{"compound": "CO adsorbed on Si-CH3-terminated a-SiO2 (4.1 Si-CH3 nm⁻²)", "system": "undissociated, 0.69 molecules/nm²", "method": "r2SCAN+rVV10", "remark": "one small patch, and a learned potential made the glass", "Bader charge on the adsorbate (net, positive for electron loss) [e]": 0.00, "ΔE_vac on adsorption [eV]": 0.02}
{"compound": "SiI adsorbed on Co/Si-terminated CoSi(100)", "method": "rev-vdW-DF2", "remark": "some starts fell apart, so it may be short-lived", "Bader charge on the adsorbate (net) [e]": -0.01, "work function change upon adsorption at one adsorbate per 1.17 nm² [eV]": 0.18, "highest harmonic vibrational frequency of the adsorbate [cm⁻¹]": 256}